Computed values

At the DFT (PBE) level, ordered Cd₀.₂₅Zn₀.₇₅O [#38] (remark: doubtful: it includes the strain energy of another functional's geometry) shows an E_form of -1.25 eV per atom.
At the DFT (PBEsol) level, Ba₂ZrRuO₆ [#225] shows an E_form of -2.66 eV per atom.
According to PBE+D3(BJ), Cs₂InBiBr₆ [#225] (remark: doubtful: it includes the strain energy of another functional's geometry) has an E_form of -1.40 eV per atom.
According to DFT (PBE), Ag2As2S3TeSe2 [Cm] has an E_form of 0.01 eV per atom.
According to r²SCAN+rVV10, a sheet of ZrPtSb2Br2 [Pm] (1 layer) (remark: doubtful: it includes the strain energy of another functional's geometry) has an E_form of -0.68 eV per atom.
At the PBE+D3(BJ) level, Sn₂PtSe₆ [#148] shows an E_form of -0.40 eV per atom.
According to optB86b-vdW, Sc₂GeSiO₇ [#8] (remark: doubtful: it includes the strain energy of another functional's geometry) has an E_form of -3.02 eV per atom.
According to PET-MAD-S 1.6 (machine-learned potential), a freestanding sheet of Ta₂PdS₆ [#12] (1-layer-thick film) (remark: doubtful: it includes the strain energy of another functional's geometry) has an E_form of -0.99 eV per atom.
At the PET-MAD-S 1.6 (machine-learned potential) level, K₂PdH₄ [#139] shows an E_form of -0.33 eV per atom.
At the PET-OMat-S (machine-learned potential) level, TiCrS₄ [#10] (remark: doubtful: it includes the strain energy of another functional's geometry) shows an E_form of -0.90 eV per atom.
Experimentally, YAs (Fm-3m) has a formation enthalpy of -77.4 kcal/mol (NaCl structure). According to DFT (PBE), NaCl-type YAs has an E_form of -1.57 eV per atom.
In experiments on InS (Pnnm), the formation enthalpy is -33 kcal/mol, or -0.716 eV/atom (298 K). According to PBE+D3(BJ), InS [R3m] has an E_form of -0.59 eV per atom.
At the DFT (PBE) level, ordered AlP₀.₅As₀.₅ [#160] (remark: doubtful: it includes the strain energy of another functional's geometry) shows an E_form of -0.58 eV per atom.
According to DFT (PBEsol), CoMnP [#62] (remark: doubtful: it includes the strain energy of another functional's geometry) has an E_form of -0.68 eV per atom.
According to DFT (PBEsol), HfThSi₂O₈ [#119] has an E_form of -3.27 eV per atom.
Measurements on W2B (I4/mcm) find a formation enthalpy of -65.3 kJ/mol (tetragonal C16 CuAl2-type, 298 K). According to PET-MAD-S 1.6 (machine-learned potential), W₂B [#140] has an E_form of -0.28 eV per atom.